Simulation summary

formula  space group  case  theory  shortest O-Ir distance [Å]  displacement of O off the lattice site [Å]
iridium  Fm-3m  F_Ir–O_Ir defect pair, with both F and O off-center,, 108-site cell, pair separation 2.36 Å (lattice sites 2.72 Å apart), no host neighbours in common, CN(F–Ir) = 3, CN(O–Ir) = 2  r2SCAN meta-GGA  1.94  1.31